DFT results

| crystal | space group | method | result |
|---|---|---|---|
| Ga₂Sb(PO₄)₃ | No. 5 | r2SCAN meta-GGA | formation energy per atom -2.19 eV atom⁻¹ |
| Zr2H | Pn-3m | PBEsol with the coupling to phonons | linear specific heat coefficient 10.01 mJ/(mol K²) |
| ZrZnInAl | No. 123 | r2SCAN meta-GGA | formation energy per atom -0.40 eV atom⁻¹ |
| CsHfOF₃ | No. 47 | HSE06 hybrid DFT | theoretical VBM–CBM gap 6.08 eV |